Calculated properties

Crystal  Symmetry  Method  Magnetic moment [μB per atom]
Mg3TeSe2  Imm2  HSEsol  0.0
Hf2TeBr6  C2/m  r²SCAN+rVV10  0.0